Calculated properties

According to harmonic transition-state theory on r2SCAN+rVV10//rev-vdW-DF2, *CHCHCH → *CHCHC + *H on C54-TiSi₂(111) (Si-terminated) (remark: the same calculation in rev-vdW-DF2 missed its lab check on barriers) has a log10 of the forward rate constant in s⁻¹ (200 °C) of -1.1, a log10 of the forward rate constant in s⁻¹ (300 °C) of 1.4, a log10 of the forward rate constant in s⁻¹ (400 °C) of 3.2 and a log10 of the backward rate constant in s⁻¹ (300 °C, per site at unit coverages) of 3.7. According to harmonic transition-state theory on r2SCAN+rVV10//rev-vdW-DF2, the reaction SiHCl2* → SiHCl* + Cl* on Ru/Si-terminated CsCl-type RuSi(110) (remark: the same calculation in rev-vdW-DF2 missed its lab check on barriers) has a log10 of the forward rate constant in s⁻¹ (200 °C) of 4.6, a log10 of the forward rate constant in s⁻¹ (300 °C) of 6.1, a log10 of the forward rate constant in s⁻¹ (400 °C) of 7.1 and a log10 of the backward rate constant in s⁻¹ (300 °C, per site at unit coverages) of 11.3. At the harmonic transition-state theory on r2SCAN+rVV10//rev-vdW-DF2 level, the step H₂* + F* → HF* + H* on the (211) facet of Ir (remark: the same calculation in rev-vdW-DF2 missed its lab check on barriers; the program warned about an electronic state; the path may rise further; only an estimate, as no saddle converged) shows a log10 of the forward rate constant in s⁻¹ (200 °C, per site at unit coverages) of 9.5, a log10 of the forward rate constant in s⁻¹ (300 °C, per site at unit coverages) of 9.7, a log10 of the forward rate constant in s⁻¹ (400 °C, per site at unit coverages) of 9.9 and a log10 of the backward rate constant in s⁻¹ (300 °C, per site at unit coverages) of 5.7. According to harmonic transition-state theory on optB88-vdW//rev-vdW-DF2, the rearrangement of adsorbed Ta(NH)Cl₃ to adsorbed Ta(HCl)NCl₂ on the N-terminated (10-11) surface of ε-TaN (remark: the same calculation in rev-vdW-DF2 missed its lab check on barriers; no saddle, and the path may rise further) has a log10 of the forward rate constant in s⁻¹ (200 °C) of -5.0, a log10 of the forward rate constant in s⁻¹ (300 °C) of -1.6, a log10 of the forward rate constant in s⁻¹ (400 °C) of 0.7 and a log10 of the backward rate constant in s⁻¹ (300 °C) of 10.6.